DFT results

| Formula | Symmetry | Case | Functional | Calculated lowest direct bandgap [eV] |
|---|---|---|---|---|
| AsB₃O₆ | C2, #5 | +1% uniaxial strain along [001] | HSE06@PBE | 6.440 |